Simulation summary

When an iridium-for-aluminum substitution (IrAl) in non-crystalline Al50N50 (mean over sites) is calculated with HSE (remark: this method missed its lab check in oxides; a learned potential made the glass), the unrelaxed charge transition level from E_VBM, -2 → -1 in the -2 geometry is 1.50 eV and the vertical trap depth below the conduction band edge for q = -2 → -1 is 2.04 eV. We ran HSE on a missing cadmium atom (VCd) in Cu2CdSnSe3S (space group Cm, no. 8) (remark: further charges may be stable) and found that its transition level ε(2-/0) measured from the VBM is 0.17 eV and its transition level ε(2-/0) measured down from the CBM is 0.56 eV. When FeTiRuO6 (space group P-31c) is calculated with r²SCAN, the energy width of the spin-wave spectrum is 147 meV. When MoPt6Zn (space group P4/mmm, no. 123) is calculated with r2SCAN with spin–orbit coupling, the orbital moment of Mo for c-axis magnetisation is 0.031 Bohr magnetons and the orbital moment μ_L of Mo for spins parallel to the a axis is 0.022 Bohr magnetons. We ran r²SCAN on VCrPd4 (space group P4/mmm, no. 123) and found that its worst-axis ρ_0λ is 28.2 ×10⁻¹⁶ Ω m². When V3Mo2Fe (space group P4/mmm, no. 123) is calculated with r2SCAN with spin–orbit coupling, the orbital moment of Fe for c-axis magnetisation is 0.046 Bohr magnetons and the orbital moment μ_L of Fe for spins parallel to the a axis is 0.050 Bohr magnetons. We ran r2SCAN with HSE06 band edges on an aluminum-for-tin substitution (AlSn) in BiSnSbO6 (space group P-31c, no. 163) (in the growth that favours it most) (remark: further charges may be stable) and found that its formation energy at the VBM for charge state +1 is 2.56 eV. When a missing nitrogen atom (VN) in cubic antiperovskite Ca3BiN is calculated with DD-RSH-CAM (remark: further charges may be stable), the transition level ε(1+/2+) measured from the VBM is 0.42 eV, the transition level ε(1+/2+) measured down from the CBM is 0.66 eV, the transition level ε(0/1+) measured from the VBM is 1.08 eV and the transition level ε(0/1+) measured down from the CBM is 0.00 eV. When BaHgF6 (space group R-3m) is calculated with r²SCAN, the electric field gradient V_zz at Hg is -8.04 ×10²¹ V/m² and the (V_xx − V_yy)/V_zz at the Hg site is 0.00. We ran r2SCAN+rVV10 with HSE06 band edges on Pm-3m Sr3BiN(110) on P-4m2 InGaSb2(100) [zincblende (110)] (remark: this method missed its lab check) and found that its valence band offset (Sr3BiN relative to InGaSb2) is -0.03 eV. When LaOs2Al2B (space group P4/mmm, no. 123) is calculated with r²SCAN, the electric field gradient V_zz at Os is -20.6 ×10²¹ V/m² and the (V_xx − V_yy)/V_zz at the Os site is 0.71. When C12H10Br4Hg2N4 (space group P-1, no. 2) is calculated with r2SCAN with spin–orbit coupling (remark: The holes are so heavy that they may hop rather than move in bands, which the calculation assumes), the Seebeck coefficient S of the undoped material at 900 K is -4 uV/K.